Task: estimate the r2SCAN + spin-orbit coupling + a Boltzmann size-effect model result for RhB (space group P63/mmc) (averaged over orientations, single crystal with fully diffuse surfaces) (remark: not checked against measurements; its bulk resistivity comes from a calculation that missed its lab check).
Answer: electrical resistivity at T = 295 K for a square cross-section interconnect line with 5 nm width 46.1 micro-ohm cm, electrical resistivity at T = 295 K for a square cross-section interconnect line with 10 nm width 27.0 micro-ohm cm, electrical resistivity at T = 295 K for a square cross-section interconnect line with 20 nm width 17.2 micro-ohm cm and electrical resistivity at T = 295 K for a square cross-section interconnect line with 50 nm width 11.3 micro-ohm cm

Task: estimate the PBEsol + Boltzmann transport with a constant mean free path result for MgAu₂Ga (space group P6₃/mmc, #194) (crystal structure from r2SCAN) (remark: the same calculation in r2SCAN missed its lab check; so anisotropic that a polycrystal's value can lie far from the mean).
Answer: apparent carrier concentration from the magnitude of the mean Hall coefficient at 295 K 2.32 ×10²² cm⁻³ and Hall mobility μ_H at 295 K per nanometer of mean free path 1.92 cm2/V·s

Q: What does HSE06//r2SCAN+rVV10 give for the reaction NH2(surface) + HCl(g) → Cl(surface) + NH3(g) on β-Si₃N₄(0001) with 6.0 NH₂ and 6.0 NH per nm², in which Cl has replaced 2.0 NH₂ per nm² (1.50 nm² slab cell) (remark: not checked against measurements)?
A: The average reaction energy from zero to this coverage is -0.46 eV and the coverage-averaged reaction energy, 0.7 nm⁻² → this coverage is -0.48 eV.

Task: estimate the PBE0-D3(BJ) result for gaseous [AlCl2(OAc)]2.
Answer: dipole moment 0.06 D, HOMO level -8.91 eV, calculated HOMO-LUMO energy gap 7.11 eV, zero-point energy (ZPE) 298.3 kJ/mol, S°_298 582 J/(mol K) and harmonic wavenumber of the strongest infrared band 1666 cm^-1

Task: estimate the TASK on r2SCAN geometries result for 4.5×10²⁰ cm⁻³ Sb-doped SiC (polytype 3C, F-43m, Si-site dopant fraction 0.926%) (periodically repeated neutral dopants, lattice constants fixed at the undoped r2SCAN values, no SOC) (remark: not checked against measurements).
Answer: valence-band shift ΔE_v relative to the undoped crystal, aligned at the host cores -0.019 eV, band-unfolding weight of the VBM state 99 %, percentage contribution of antimony to the valence band maximum (VBM) 0.3 %, ΔE_C on doping (host-core aligned) -0.040 eV, spectral weight retained by the conduction band edge 100 % and atom-projected weight of Sb at the conduction band edge E_C 3.0 %

Q: What does r²SCAN give for L11 PtCu (space group R3̄m, #166) (remark: not checked against measurements)?
A: The ballistic-limit conductance per cross-sectional area, current crossing the (0001) plane is 0.506 ×10¹⁵ S/m², the ballistic-limit conductance per cross-sectional area, current crossing the (101̄0) plane is 1.00 ×10¹⁵ S/m², the ballistic-limit conductance per cross-sectional area, current crossing the (112̄0) plane is 1.04 ×10¹⁵ S/m², the ballistic-limit conductance per cross-sectional area, current crossing the (101̄1) plane is 1.01 ×10¹⁵ S/m² and the orientation-averaged ballistic conductance per unit area is 0.907 ×10¹⁵ S/m².

Q: What does r2SCAN + spin-orbit coupling + Boltzmann transport with a constant mean free path give for YNi4Si (space group Cmmm) (r2SCAN structure, axes c < a < b) (remark: the same calculation in r2SCAN missed its lab check)?
A: The ordinary R_H at 295 K (H ∥ a, low-field limit, negative if electron-like) is 0.738 ×10⁻¹⁰ m³/C, the weak-field ordinary Hall coefficient at 295 K with the magnetic field along the b axis is 0.357 ×10⁻¹⁰ m³/C, the normal Hall coefficient at 295 K in a weak magnetic field parallel to c (negative for n-type conduction) is -0.444 ×10⁻¹⁰ m³/C and the directionally averaged low-field Hall coefficient R_0 at T = 295 K is 0.217 ×10⁻¹⁰ m³/C.

Q: What does transition-state theory on rev-vdW-DF2//r2SCAN+rVV10 give for MoO2Cl2 adsorbed on a full inhibitor layer of ethanethiol (bound by EtSH → C2H5S* + ½ H2; 5.0 per nm²), less one molecule per cell, on bare TiN(100) (1.78 nm² cell, gas at 10 Pa) (remark: not checked against measurements; its electronic state is in doubt; the inhibitors move aside, over an unknown barrier; with estimated vibrations)?
A: The log10 of the equilibrium site occupancy (fraction of sites) by the intact molecule at 400 °C, neglecting reactions is 0.0.

Q: What does transition-state theory on HSE06-D3(BJ)//r2SCAN+rVV10 give for the reaction SiH3Cl(g) → SiH2Cl* + H* (dissociative adsorption) at the two atoms of one dimer (bare Ge and bare Ge) on clean Ge(001)-2x1 (in-plane supercell area 2.56 nm²) (remark: r2SCAN+rVV10 missed its lab check on barriers)?
A: The log10(rate/s⁻¹) per free site from the gas at 1 Torr, 300 °C is 1.5, the log10(rate/s⁻¹) per free site from the gas at 1 Torr, 400 °C is 1.6, the log10(rate/s⁻¹) per free site from the gas at 1 Torr, 500 °C is 1.7, the log k (base 10, s⁻¹) referenced to the adsorbed state, T = 300 °C is 8.3, the log k (base 10, s⁻¹) referenced to the adsorbed state, T = 400 °C is 8.8 and the log k (base 10, s⁻¹) referenced to the adsorbed state, T = 500 °C is 9.3.

Q: What does ωB97M-V without VV10//ωB97X-D3(BJ) give for gaseous SiF(NMe2)3 (name: tris(dimethylamino)fluorosilane)?
A: The dipole moment is 1.90 D.

Task: estimate the r²SCAN result for hexagonal close-packed Ru(101̄0) with randomly deposited, annealed F at an areal density of 7.6 atoms/nm² (mean of 2 samples, cut with its top layer 0.78 Å above the next, 92 Å² surface cell) (remark: not checked against measurements).
Answer: fraction of reflected electrons with conserved in-plane wavevector 0.51 and fraction of electrons undergoing interband reflection 0.61

Task: estimate the transition-state theory on r2SCAN+rVV10 result for the reaction O-H* + HfCp2Me2 → O-Hf(C5H5)2Me* + CH4 (HfCp2Me2 = bis(cyclopentadienyl)dimethylhafnium) at a full inhibitor layer of acetic acid (bound by AcOH + OH* → C2H3O2* + H2O; 6.7 per nm²), less one molecule per cell, on a-HfO₂ with a surface OH coverage of 6.7 per nm² (supercell area 1.19 nm², p_gas = 10 Pa) (remark: not checked against measurements; a surface atom is drawn up, over an unknown barrier; an unconfirmed saddle; one patch of a glass that a learned potential made; with estimated vibrations).
Answer: activation energy for reaction out of the adsorbed state from the Arrhenius equation at 250 °C 1.29 eV, log10 of the prefactor of the reaction from the adsorbed state in s⁻¹ at 250 °C 11.6, log k (base 10, k in s⁻¹) for the surface reaction from the adsorbed state at 250 °C -0.8, log10 of the back-reaction rate constant in s⁻¹ at 250 °C -10.6 and log10 of the reaction probability at 250 °C -12.6

Task: estimate the DD-PBE0 result for interstitial hydrogen in amorphous indium gallium zinc oxide (In:Ga:Zn = 5:1:6) (remark: a learned potential made the glass; not checked against measurements).
Answer: std. dev. among sites of the +1/-1 transition energy level (only hydride sites kept for q = -1) 0.16 eV

Q: What does r²SCAN give for polar orthorhombic (Pca21) ZrO2 with Y on 6.25% of the cation sites and Ta on 6.25% of the cation sites (stress-free, one quasi-random Zr28Y2Ta2O64 cell, uniform polarization reversal with the polar and spacer layers swapping roles) (remark: not checked against measurements)?
A: The energy difference between the reversed and initial states at fixed dopant positions is -1.9 meV per formula unit and the P_s along c (ΔP/2) is 51.1 μC/cm2.

Q: What does r2SCAN on HSE06 geometries give for the As-F pair (As_Si–F_O) in alpha-quartz silicon dioxide (charge -1, spin 1/2, about C1 symmetry, nucleus: F with 1 Si at 1.58 Å, part of the defect, 2.83 Å from the atom with the most spin) (remark: this charge is never the stable one)?
A: The spin density integrated over the atom's Voronoi cell is 0.032 electrons.

Task: estimate the r²SCAN result for a Zn atom (bonded to 4 O; 2.99 Å from the defect) at an O vacancy holding two H (charge +2; as one H on metal and a hydroxyl; the missing O was bonded to 1 In and 3 Zn; nearest metals Zn at 1.9 Å, Zn at 1.9 Å, In at 2.4 Å, Zn at 2.5 Å and Zn at 3.0 Å) in amorphous In-Zn-O with In:Zn = 1:3 (remark: such values missed their lab check; a learned potential made the glass).
Answer: ⁶⁷Zn quadrupole coupling constant (C_Q) -21.4 MHz and EFG tensor asymmetry 0.89

Task: estimate the PBE0-D3(BJ) on r2SCAN+rVV10 geometries result for one H2 molecule in hydrogenated amorphous silicon carbon nitride (SiCN:H) with 21 at.% H (model composition Si₄₆N₃₂C₂₆H₂₈) (bottleneck site of one cell, centred 1.55 Å from the nearest atom of the original gas-free glass, encircled by 9 Si, 4 C and 5 N ring atoms, nearest contact hydrogen to hydrogen at 1.71 Å) (remark: not checked against measurements; the glass is a bond-switching model; for the intact gas, which may also react with the glass).
Answer: activation energy of permeability (peak of the lowest-barrier path across the glass, gas-phase reference) 0.71 eV and overall diffusion barrier along the optimal minimum-energy path (MEP) through the glass, referenced to the lowest-energy site 0.88 eV

Task: estimate the r2SCAN+rVV10 result for a 180°-twisted PtS₂ bilayer with AbC AcB stacking (site letters run upward through the stack, cations lowercase and anions uppercase) (remark: not checked against measurements).
Answer: electrostatic potential jump from the vacuum below to the vacuum above 95.7 mV, interlayer electrostatic potential difference (top minus bottom, averaged over each layer's atoms) 89.7 mV and interlayer charge transfer (electrons moved from the lower to the upper layer) -3.26 ×10¹² cm⁻²

Q: What does a collision-limit estimate on CCSD(T)//PBE0-D3(BJ) give for the gas-phase reaction AlMe2(NCO) → AlMe2 + NCO (remark: not checked against measurements)?
A: The upper-bound log10 k(p→∞) at 200 °C, with k in s⁻¹ is -40.1, the upper-bound log10 k(p→∞) at 300 °C, with k in s⁻¹ is -29.9 and the upper-bound log10 k(p→∞) at 400 °C, with k in s⁻¹ is -22.7.

Task: estimate the harmonic transition-state theory on rev-vdW-DF2 result for CH₂CCH* dissociation to CH₂CC* + H* at the (111) surface of molybdenum (remark: this method missed its lab check on barriers).
Answer: decadic logarithm of the forward rate coefficient in s⁻¹ at 200 °C 8.7, decadic logarithm of the forward rate coefficient in s⁻¹ at 300 °C 9.5, decadic logarithm of the forward rate coefficient in s⁻¹ at 400 °C 10.1 and 300 °C reverse rate constant per site at unit coverages, log10(k/s⁻¹) 5.4

Q: What does r²SCAN give for interstitial O in amorphous In-Ga-Zn oxide (In:Ga:Zn = 2:1:2) (charge -1, with O bonded to Zn at 1.94 Å, Zn at 1.96 Å, In at 2.48 Å) (remark: a learned potential made the glass; a lower form of another sort isn't counted)?
A: The Bader charge on that O atom is -0.96 e.

Task: estimate the r2SCAN with half a core hole result for an O atom (neighbours Ga at 1.87 Å (which has 4 O), Zn at 2.08 Å (4 O), Zn at 2.13 Å (4 O), In at 2.19 Å (6 O)) in amorphous InGaZnO₄ with a low mass density of 5.24 g cm⁻³ (sample 2, generated by quenching, no defect introduced, smeared by 1 eV, energy axis anchored to the peak position measured for ZnO) (remark: not checked against measurements; a learned potential made the glass).
Answer: oxygen K-edge photoabsorption cross section at peak 1 of 3 1.10 Mb, cross section at the 2nd of 3 maxima in the O K-edge NEXAFS 1.09 Mb and maximum cross-section of the 3rd of 3 peaks in the O K-edge absorption spectrum 1.01 Mb

Q: What does r2SCAN+rVV10 give for O₃ on F-terminated monoclinic ZrO₂(1̄11), 18.0 F per nm² (0.75 intact molecules per nm²) (remark: the surface is metastable, as it has a lower form)?
A: The sum of the net atomic Bader charges over the adsorbate is 0.02 e and the vacuum level shift upon adsorption is -0.36 eV.

Q: What does r2SCAN-D4//ωB97X-D3(BJ) give for the gas-phase dissociation Si(nBu)F2 → SiF2 + nBu (remark: not checked against measurements)?
A: The dissociation energy at 0 K is 1.77 eV.

Q: What does PBEsol (partly with r2SCAN force constants) + T-matrix and Boltzmann transport give for F at the N position in alpha-gallium(III) nitride (q = +2, defect density 1×10²⁰ cm⁻³, without phonon-carrier scattering, orientational average) (remark: the same calculation in r2SCAN missed its lab check on dopants that give free carriers)?
A: The LTC at 300 K with the defect modelled solely by its mass difference ΔM is 224 W/(m·K).

Q: What does a mean-field microkinetic model on RPBE//rev-vdW-DF2 (worse than guessing on published processes) give for thermal ALD of NiSi2 on Si-terminated NiSi2(111) from Ni(dmap)2, then Si2Cl6, then H2 (doses: 10 Pa for 2 s then 100 Pa for 10 s then 100 Pa for 10 s, with 5 s purges, dmap: 1-dimethylamino-2-propoxide) (remark: this model missed its lab check; growth from the precursor alone may be false; the model has no sink for the precursor's carbon, so any that stays limits growth; some by-products' volatility is assumed; saturation is unsure, as dense layers rebuild the surface; no growth of NiSi2; that may be false, as this functional puts deposition too far uphill)?
A: The net areal density of Ni atoms added per cycle at 400 °C is 0.00 atoms/nm² and the net areal density of Si atoms added per cycle at 400 °C is 0.00 atoms/nm².

Task: estimate the r2SCAN+rVV10 result for one iron atom on an unsupported 1H-WS₂ monolayer with a pair of sulfur vacancies stacked directly above one another in the two faces (at its adsorption site) (remark: this method missed its lab check).
Answer: normal distance to the central plane of the 2D layer 1.86 Å

Q: What does rev-vdW-DF2 give for WAl₅ (101̄1) (space group P6₃22, #182) (outer planes as cut: Al/Al/Al/W at depths of 0.0/0.3/0.7/1.0 Å) (remark: not checked against measurements; the surface reconstructs far from this termination)?
A: The surface energy σ (at mid-range chemical potentials) is 1.8 J m-2, the surface energy σ (Al-poor limit) is 1.7 J m-2 and the surface energy σ (Al-rich limit) is 1.8 J m-2.

Task: estimate the r2SCAN ΔSCF result for a Hf atom (bonded to 6 O at 2.05 to 2.44 Å and 2 Pt at 2.99 to 3.43 Å; 3.0 Å into the amorphous HfO2 from the electrode's outer plane) in a stack of amorphous HfO₂ film between (111)-oriented platinum electrodes (remark: atoms' shifts narrowly missed their lab check; one small model of the interface; the stack has a lower, rebuilt form; the shift's zero is unsure by a few tenths of an eV; the frozen core made Hf's shifts 21% too large in test molecules).
Answer: Hf 4f core-level shift with respect to the mean binding energy in a-HfO₂ 3–5.5 Å from the metal -0.03 eV

Task: estimate the ωB97M-V//ωB97X-D3(BJ) result for the gas-phase dissociative electron attachment e⁻ + ReOF4 → ReF4 + O⁻ (remark: not checked against measurements).
Answer: E_th (thermochemical, 0 K) 4.58 eV

Task: estimate the r²SCAN result for interstitial H at the metastable form of the coincidence interface of C54 TiSi2(001) with N-terminated wurtzite AlN(000-1) (one solute in every 0.79 nm², 4:9 surface cells coincident, 0.1° twist, AlN lattice strained by 2.5% and 1.9%, axes ordered from a (shortest) to c (longest)) (remark: not checked against measurements; an idealized interface, with no sites tried inside the AlN; the clean interface may be only metastable; the conductor would break within itself first).
Answer: free-surface segregation energy from an interstitial site in bulk TiSi₂ (negative if bound), solute on the TiSi₂ fracture surface -0.95 eV

Q: What does PBEsol (partly with r2SCAN force constants) + T-matrix and Boltzmann transport give for an interstitial As atom in boron nitride (space group F4̄3m, #216) (q = +3, defect density 1×10²⁰ cm⁻³, without phonon-carrier scattering) (remark: the same calculation in r2SCAN missed its lab check on dopants that give free carriers; the defect's scattering is probably a little low)?
A: The ⟨τ_ph-def⁻¹⟩ at 3 THz is 2.5 ns⁻¹, the ⟨τ_ph-def⁻¹⟩ at 4 THz is 9.8 ns⁻¹, the ⟨τ_ph-def⁻¹⟩ at 6 THz is 120 ns⁻¹, the ⟨τ_ph-def⁻¹⟩ at 8 THz is 710 ns⁻¹, the ⟨τ_ph-def⁻¹⟩ at 12 THz is 350 ns⁻¹ and the ⟨τ_ph-def⁻¹⟩ at 16 THz is 200 ns⁻¹.